Computed values

1. ZrSiO4 in C2/m: PBEsol Si-site bond length averaged over the 6 nearest neighbours 1.921 angstrom
2. HfZrSi$_{2}$O$_{8}$ in P2, no. 3: PBE Si-site bond length averaged over the 6 nearest neighbours 1.849 angstrom
3. ordered Sn$_{0.5}$Si$_{0.5}$O$_{2}$ in P2$_{1}$/c, no. 14: PBE Si-site bond length averaged over the 6 nearest neighbours 1.838 angstrom